formula; symmetry; system; method; remark; electron affinity [eV]
Pt2SSe3; Pm; sheet, 1 layer; optB88-vdW; doubtful; 4.35